Calculated properties

Compound	Symmetry	Theory	Atomic volume [Å³ per atom]
trigonal EuCd2P2	No. 164	r²SCAN+D4	23